First-principles data

We ran r2SCANh on the Ge_Ga defect in GaNaTe2 in I-42d (1-in-8 replacement) and found that its calculated largest Eg near the Fermi energy is 0.819 eV, its calculated E_LUMO − E_HOMO is 0.649 eV, its net spin magnetization integrated over the cell is 1 μB and its maximum local spin moment is 0.125 μB.
We ran HSE06 on Ba2CoSi2O7 in C2/c and found that its calculated largest Eg near the Fermi energy is 4.534 eV, its calculated E_LUMO − E_HOMO is 4.534 eV and its maximum local spin moment is 2.617 μB.